Simulation summary

compound, system, functional, remark, result
fluorinated bixbyite In₂O₃(111) surface (10.1 F/nm²), surface In atom (bonded to 3 F and 3 O; 1.8 Å below the surface's top heavy atom), HSE06 ΔSCF on r²SCAN+rVV10 geometries, "its lab check passed, but had no case like this; one of several forms of this termination", core-level In 3d5/2 binding-energy shift (relative to the substrate's own line) 0.07 eV
amorphous InGaZnO₄ bearing 6.9 OH groups per square nanometer, "surface In atom (bonded to 4 O, and to C of the adsorbate; 1.3 Å below the adsorbate-free surface's top heavy atom) beside intact adsorbed MgCp2, coverage 0.86 × 10¹⁴ cm⁻²", PBEsol ΔSCF on r²SCAN+rVV10 geometries, "its lab check passed, but had no case like this; one small patch, and a learned potential made the glass; the surface is metastable, as it has a lower form; partly dissociated, with a bond stretched by over 18%; a bond of the surface opens", core-level In 3d5/2 binding-energy shift (relative to the substrate's own line) 0.40 eV
bare InP (110) substrate, "surface In atom (bonded to 3 P, and to S of the adsorbate; 0.4 Å below the adsorbate-free surface's top heavy atom) beside intact adsorbed EtSH, coverage 0.68 × 10¹⁴ cm⁻²", HSE06 ΔSCF on r²SCAN+rVV10 geometries, "its lab check passed, but had no case like this", core-level In 3d5/2 binding-energy shift (relative to the substrate's own line) 0.10 eV
"Si(100)-(2×1), with one H on each dimer atom", "In atom (bonded to H and 3 Cl) of intact adsorbed InCl3, coverage 0.85 per nm²", r²SCAN ΔSCF on r²SCAN+rVV10 geometries, "not checked against measurements; at best metastable, as a reacted form is lower; less sure, as electrons probably drifted into a level that the hole pulls down", core-level In 3d5/2 binding-energy shift (relative to In bonded to 3 Cl in gaseous InCl3) -2.76 eV; final-state (screening) part of the In 3d5/2 shift (relative to In bonded to 3 Cl in gaseous InCl3) -1.84 eV
bare Ir(111) slab, "In atom (in Cl2In; bonded to 2 Cl, and to 3 Ir of the surface) of reacted InCl3 (split into Cl2In (on Ir) and Cl (on Ir)), coverage 0.98 × 10¹⁴ cm⁻²", PBEsol ΔSCF on r²SCAN+rVV10 geometries, not checked against measurements; other products may be lower, "core-level In 3d5/2 binding-energy shift (relative to In bonded to 3 Cl in gaseous InCl3, after adding the adsorbate-free surface's work function) -3.58 eV"